First-principles data

Formula  Space group  Functional  Remark  Mixing energy relative to SrSnS₂ and SrSnSe₂ in the Cm structure [meV per atom]
Sr₂Sn₂Se₃S  Cm  HSE06  -  -3.056
Sr₂Sn₂SeS₃  Cm  MN15  doubtful: it includes the strain energy of another functional's geometry  -9.676